Calculated properties

* thermal CoAl ALD (starting surface: Al/Co-terminated CoAl(110), dose order: Co(acac)2, Al(CH<sub>3</sub>)<sub>3</sub>, H<sub>2</sub>), doses: 10 Pa for 2 s then 100 Pa for 10 s then 100 Pa for 10 s, with 5 s purges, acac: acetylacetonate: a mean-field microkinetic model on r²SCAN+rVV10//rev-vdW-DF2 (worse than guessing on published processes) (remark: this model missed its lab check; the model has no sink for the precursor's carbon, so any that stays limits growth; the precursor may be bound too weakly, as this method favours another spin; the slab's lower magnetic state isn't used; no growth of CoAl, with solid Al2O3 favoured; that may be false, as this functional puts deposition too far uphill) net growth per cycle of aluminum at a deposition temperature of 100 °C 0.00 atoms/nm², net growth per cycle of cobalt at a deposition temperature of 100 °C 0.00 atoms/nm²
* gaseous hydridodimethylaluminium (AlHMe2), Al atom (bonded to H and 2 C), isolated-molecule calculation: r²SCAN ΔSCF on r²SCAN+rVV10 geometries (remark: its lab check passed, but lacked some of these elements) aluminum 2p3/2 core-electron binding energy shift (ΔCEBE) from Al bonded to 3 Cl in gaseous AlCl<sub>3</sub> -2.84 eV, ΔBE_initial(Al 2p3/2) vs. Al bonded to 3 Cl in AlCl<sub>3</sub>(g) -3.06 eV, final-state relaxation contribution to the Al 2p3/2 chemical shift from aluminum bonded to 3 chlorine atoms in the free AlCl<sub>3</sub> molecule 0.22 eV
* C adlayer on the Si-terminated C54 TiSi<sub>2</sub>(111) surface, surface cell area 1.36 nm²: rev-vdW-DF2 (remark: the surface itself rearranges) electron work function at a surface coverage of 5.1 nm⁻² 4.80 eV, q<sub>Bader</sub> per adsorbate (average, 5.1 nm⁻²) -2.18 e, electron work function at a surface coverage of 6.6 nm⁻² 4.76 eV, q<sub>Bader</sub> per adsorbate (average, 6.6 nm⁻²) -2.20 e, electron work function at a surface coverage of 10.3 nm⁻² 4.64 eV, q<sub>Bader</sub> per adsorbate (average, 10.3 nm⁻²) -2.20 e
* α-quartz GeO2 (P3121), N migration by the interstitial mechanism, path: the lowest for long-range travel, charge -1: DFT-r2SCAN (remark: not checked against measurements) migration barrier 1.76 eV
* CH<sub>2</sub>C(O)CHC(CH<sub>2</sub>)O* + O* → CH<sub>2</sub>C(O)CHC(CH)O* + OH* on Rh(111): harmonic transition-state theory on r²SCAN+rVV10//rev-vdW-DF2 (remark: the same calculation in rev-vdW-DF2 missed its lab check on barriers; the slab's lower magnetic state isn't used) log10 of the forward rate coefficient in s⁻¹ per surface site at 200 °C, for unit coverages of the reactants -4.6, log10 of the forward rate coefficient in s⁻¹ per surface site at 300 °C, for unit coverages of the reactants -1.5, log10 of the forward rate coefficient in s⁻¹ per surface site at 400 °C, for unit coverages of the reactants 0.7, lg(k<sub>rev</sub>/s⁻¹) at 300 °C, site-normalised, unit coverages 4.9
* gaseous Ta(OH)3: PBE0-D3(BJ) μ 0.01 D, HOMO level -4.44 eV, computed energy difference between the LUMO and the HOMO 4.02 eV, zero-point correction 98.8 kJ/mol, S°(298 K) 348 J/(mol K), harmonic IR peak position of the most intense band 3987 1/cm
* Sc on the Al site at the 180° domain boundary on the (11-20) plane in wurtzite AlN, armchair IDB, q = 0, 107 Å² of boundary per defect: PBEsol on r²SCAN+rVV10 geometries (remark: not checked against measurements) binding energy of the defect to the domain wall, positive for attraction 0.065 eV, absolute value of the defect energy difference between the two domains 0.000 eV
* α-cristobalite SiO<sub>2</sub>(101) surface with 4.9 single silanol groups per nm², C atom (in C2F4; bonded to 2 F and C, and to Si of the surface) of reacted C2F4 (turned into C2HF4O (with OH from the slab, on Si)), surface concentration Γ = 0.61 nm⁻²: r²SCAN ΔSCF on r²SCAN+rVV10 geometries (remark: not checked against measurements; other products may be lower) C 1s binding energy shift relative to C bonded to 2 F and C in gas-phase C<sub>2</sub>F<sub>4</sub> -1.56 eV, initial-state contribution to the C 1s core-level shift relative to C bonded to 2 F and C in gas-phase C<sub>2</sub>F<sub>4</sub> -0.38 eV, core-hole screening contribution to the C 1s binding energy shift with respect to C bound to 2 F and another C in gaseous C<sub>2</sub>F<sub>4</sub> -1.18 eV